{"compound": "Ge2RhSe2Te2", "space_group": "C2/m", "method": "rev-vdW-DF2", "⟨d⟩ from the Rh site to its 6 NNs [angstrom]": 2.589}
{"compound": "Ba2LaRhO6", "space_group": "C2/m", "method": "r²SCAN", "⟨d⟩ from the Rh site to its 6 NNs [angstrom]": 1.960}
{"compound": "AuRhS2", "space_group": "P2/c", "method": "PBEsol", "⟨d⟩ from the Rh site to its 6 NNs [angstrom]": 2.353}
{"compound": "Na2Li2RhO4", "space_group": "C2/m", "method": "r²SCAN", "⟨d⟩ from the Rh site to its 6 NNs [angstrom]": 2.037}
{"compound": "Rh2BiAsS2", "space_group": "P21", "method": "HSE06", "⟨d⟩ from the Rh site to its 6 NNs [angstrom]": 2.493}